DFT results

We ran PBE+D3(BJ) on trigonal HfSn3S2Se6 (P3m1) ((0001) plane strained biaxially by +0.8%) and found that its lattice strain perpendicular to the (0001) planes is -0.681 %.
When hexagonal ordered Si0.5Ge0.5 (P-6m2) ((10-10)-plane biaxial strain: +2.4%, cell clamped out of plane) is calculated with DFT (LDA), the E(ε) − E(0) is 15.14 meV atom⁻¹ and the average in-plane normal stress (+ tensile, − compressive) is 4.623 GPa.